Within rVV10, a Zr-for-Nb substitution (site 2 of 2) in NbS3-I (25% Zr) is found to have a density of states within about 0.4 eV of the Fermi level of 0.223 states/eV per atom. A Lu-for-Pd substitution in Pd2Ti [I4/mmm] (1 in 18) was studied in HSE06, where its density of states within about 0.4 eV of the Fermi level equals 0.358 states/eV per atom. A neutral S vacancy (site 8 of 10) in NbSn3TiS10 [P3m1] (45-atom cell) was studied in HSE06+D3(BJ), where its density of states within about 0.4 eV of the Fermi level equals 0.245 states/eV per atom. Within r2SCAN, CuFe2TiZr2 [I4/mmm] is found to have a density of states within about 0.4 eV of the Fermi level of 0.707 states/eV per atom and an energy of mixing from Zr3Fe2Cu and Ti3Fe2Cu in the P4/mmm structure of 39.73 meV/atom. Al10AsP7Sb2 [Pm] was studied in PBEsol, where its density of states within about 0.4 eV of the Fermi level equals 0.276 states/eV per atom and its energy of mixing from Al5As4Sb and Al5P4Sb in the R-3m structure equals 3.257 meV/atom. Within HISS, a neutral Li interstitial in TcAg2I6 [R-3] (36-atom cell) is found to have a density of states within about 0.4 eV of the Fermi level of 0.593 states/eV per atom. Within HSE12s, an In-for-Al substitution in A15 AlV3 (1 in 8) is found to have a density of states within about 0.4 eV of the Fermi level of 0.948 states/eV per atom. Within r2SCAN, Mg substituting for Ag in AgCu8 [I4/mmm] (1 in 5) is found to have a density of states within about 0.4 eV of the Fermi level of 0.280 states/eV per atom. A neutral Pt vacancy (site 3 of 4) in Pt9CrNb2 [P4/mmm] (24-atom cell) was studied in MS0, where its density of states within about 0.4 eV of the Fermi level equals 0.498 states/eV per atom, its spin polarisation near the Fermi level equals 28.91 %, its net spin moment of the cell equals 8.302 μB and its largest spin moment on one atom equals 3.542 μB. Within r2SCAN+D3(BJ), L12 Cu3Pd [Pm-3m] is found to have a density of states within about 0.4 eV of the Fermi level of 0.346 states/eV per atom. Y5S7 [C2/m] was studied in LDA, where its density of states within about 0.4 eV of the Fermi level equals 0.174 states/eV per atom. Bi2LaBa7Se4 [P1] (far pair) was studied in MS-PBEl, where its density of states within about 0.4 eV of the Fermi level equals 0.695 states/eV per atom. Nb2HfB4 [Immm] was studied in HISS, where its density of states within about 0.4 eV of the Fermi level equals 0.137 states/eV per atom. AlNi5 [Cmmm] was studied in AM05, where its density of states within about 0.4 eV of the Fermi level equals 1.291 states/eV per atom, its spin polarisation near the Fermi level equals -23.02 % and its largest spin moment on one atom equals 0.246 μB. Within r2SCAN, PtFe [Pmma] is found to have a density of states within about 0.4 eV of the Fermi level of 0.697 states/eV per atom and a largest spin moment on one atom of 3.244 μB. In experiments on PtFe (chemically ordered), the ordered moment is 2.8 μB (for Fe, neutron diffraction). Within r2SCAN, a Cu-for-Ir substitution (next to 8 Ir and 4 Ru) in Ir3Ru [P4/mmm] (1 in 24) is found to have a density of states within about 0.4 eV of the Fermi level of 0.894 states/eV per atom. A neutral Al vacancy in LuAlSi [Cmcm] (36-atom cell) was studied in r2SCAN+SOC, where its density of states within about 0.4 eV of the Fermi level equals 0.310 states/eV per atom. Within OFR2, a Zr-for-Ta substitution in Ru2TaTi3 [P4/mmm] (1 in 4) is found to have a density of states within about 0.4 eV of the Fermi level of 0.657 states/eV per atom. Within r2SCAN, Ta3Ti [P4/mmm] is found to have a density of states within about 0.4 eV of the Fermi level of 1.449 states/eV per atom. CuRhMg2Ba4 [P-6m2] was studied in LDA, where its density of states within about 0.4 eV of the Fermi level equals 0.872 states/eV per atom. A neutral native O interstitial in Fe2EuBaO5 [P4/mmm] (36-atom cell) was studied in PBEsol (remark: not the ground state), where its density of states within about 0.4 eV of the Fermi level equals 1.078 states/eV per atom, its spin polarisation near the Fermi level equals 41.14 %, its net spin moment of the cell equals 51.62 μB and its largest spin moment on one atom equals 6.321 μB. Sr3Sn5 [Cmcm] was studied in HSE06, where its density of states within about 0.4 eV of the Fermi level equals 0.349 states/eV per atom. Within vdW-DF2, Pd4La3 [R-3] is found to have a density of states within about 0.4 eV of the Fermi level of 0.619 states/eV per atom. Within HSE06, Al2InY5 [Fmmm] is found to have a density of states within about 0.4 eV of the Fermi level of 0.685 states/eV per atom. A neutral Al vacancy (site 2 of 5) in TiAl [P3m1] (40-atom cell) was studied in HSE06, where its density of states within about 0.4 eV of the Fermi level equals 0.621 states/eV per atom. Within HSE06, a neutral O vacancy in Sc3O [P63/mcm] (24-atom cell) is found to have a density of states within about 0.4 eV of the Fermi level of 0.815 states/eV per atom. FeCa6N5 [P63/mcm] was studied in r2SCAN, where its density of states within about 0.4 eV of the Fermi level equals 0.197 states/eV per atom, its spin polarisation near the Fermi level equals 99.75 % and its largest spin moment on one atom equals 2.293 μB. Within HSE06, a F-for-O substitution in PtCs3O4 [I4/mmm] (1 in 16) (remark: doubtful: the cells may differ in a second way, such as a distortion that only some of them made, so their differences needn't come from the stated change) is found to have a density of states within about 0.4 eV of the Fermi level of 0.487 states/eV per atom. A neutral Si vacancy in V4C2Si [Cmcm] (42-atom cell) was studied in PBEsol, where its density of states within about 0.4 eV of the Fermi level equals 0.614 states/eV per atom. cubic perovskite FeSrO3 was studied in r2SCAN, where its density of states within about 0.4 eV of the Fermi level equals 0.165 states/eV per atom, its spin polarisation near the Fermi level equals 11.24 % and its largest spin moment on one atom equals 3.291 μB. Experimentally, FeSrO3 (Pm-3m) has an ordered moment of 2.7 μB (perovskite, for Fe, 77 K, helical spin structure). Ba3RuPd4Au4 [P2] was studied in r2SCAN+rVV10, where its density of states within about 0.4 eV of the Fermi level equals 0.560 states/eV per atom. Within r2SCAN, Al substituting for Cu in CuO [I4/m] (1 in 16) is found to have a density of states within about 0.4 eV of the Fermi level of 0.553 states/eV per atom.